Computed values

crystal & case & functional & remark & result \\
\hline
stack of N-terminated rock-salt TaN(111) (bottom) and fcc Ir(111) (top) & from bottom to top, interface supercell of 3:4 surface cells, strain no more than 0.5%, close-packed rows 30° off those of the crystal before & r2SCAN & an idealized interface; a layer is distorted or partly rebuilt & interlayer spacing (between the lower TaN and the upper Ir) 2.73 Å; N–Ir distance of closest approach between TaN and the Ir on top of it 3.36 angstrom; Ta–Ir distance of closest approach between TaN and the Ir on top of it 2.48 angstrom \\
an extra Cl atom in amorphous Ta50N32O18 & in one cell, at the most stable site, with nearby atoms Ta 2.56, Ta 2.58, O 2.78, O 2.90, O 2.91, Ta 3.13 Å away & r2SCAN & a most stable site has a host atom moved to another place, and a lower one may have been missed; a learned potential made the glass & lowest of the three local vibrational mode (LVM) frequencies of Cl in the frozen host 142 cm⁻¹; Cl vibrational frequency (host atoms fixed, middle of three modes) 224 cm⁻¹; wavenumber of the highest of three localised chlorine modes in a rigid host 280 cm⁻¹ \\